DFT results

* cubic MnSe(100) covered by cubic Au(111): r²SCAN+rVV10 shortest distance across 2.77 Å, interface dipole 0.910 eV
* tetragonal LaOBr(001) covered by cubic LaPd3(100): r²SCAN+rVV10 shortest distance across 2.73 Å, interface dipole 0.682 eV
* cubic ZnTe(110) covered by hexagonal Ti3Al(10-10): r²SCAN+rVV10 shortest distance across 2.51 Å, interface dipole 0.0174 eV
* cubic BAs(110) covered by trigonal Sc2C(0001), lattice match 3: r²SCAN+rVV10 shortest distance across 2.35 Å, interface dipole -1.17 eV